| Crystal | Space group | Case | Theory | Result | lab value |
|---|---|---|---|---|---|
| monoclinic Rb2CdHfO4 | P2/m | - | r²SCAN | r2SCAN electronic dielectric constant 3.77 | - |
| hexagonal BaNbS3 | P6_3/mmc | - | r²SCAN | theoretical band gap Eg 0.00 eV | - |
| InCl3 | C2/m | - | r2SCAN+rVV10 | formation energy per atom -1.46 eV atom⁻¹ | formation enthalpy = -128.4 kcal/mol (298 K) |
| Rb3BS3 | P21/c | interstitial H | the study of a defect in DD-RSH-CAM (on r2SCAN+rVV10's structures) | defect acceptor level above the VBM (DD-RSH-CAM) 2.52 eV; deepest defect level from the nearest band edge (DD-RSH-CAM) 2.52 eV; interstitial H donor level below the CBM (DD-RSH-CAM) 2.64 eV | - |
| KAgCa2Br6 | Cmc21 | - | r2SCAN+rVV10 | formation energy per atom -1.86 eV atom⁻¹ | - |
| tellurium–aluminum complex in a silicon layer of thickness 4 µm and dopant density 6×10¹⁴ cm⁻³ | - | - | drift-diffusion with capture rates from HSE06-corrected PBE levels and PBE couplings | log10 dark current -21.5 A/cm² | - |
| cubic AcAuPb | F-43m | (1 0 0) facet | r²SCAN | surface formation energy 0.80 J/m² | - |
| cubic Rb2SF6 | Fm-3m | - | r2SCAN+rVV10 | total magnetic moment per atom 0.00 Bohr magnetons per atom | - |